According to r2SCAN+rVV10, adsorbed WF₆ on a hydroxylated rutile SnO₂(110) slab with 4.7 terminal OH and 4.7 bridging OH per square nanometre (molecularly adsorbed at 0.78 per nm²) has a closest bonding distance of adsorbate W to surface O of 2.05 angstrom, a shortest O-H···F hydrogen bond length, from surface H to acceptor F of 1.75 angstrom and a largest Δd(W-F) on adsorption of 0.107 angstrom.

At the r2SCAN+rVV10 level, the WF₆/β-Si₃N₄(0001) adsorption system with site densities of 6.0 per nm² for OH and 6.0 per nm² for NH (molecularly adsorbed at 0.67 per nm²) (remark: the surface is metastable, as it has a lower form; a bond of the surface opens) shows a closest bonding distance of adsorbate W to surface O of 1.96 angstrom, a shortest O-H···F hydrogen bond length, from surface H to acceptor F of 1.76 angstrom and a largest Δd(W-F) on adsorption of 0.190 angstrom.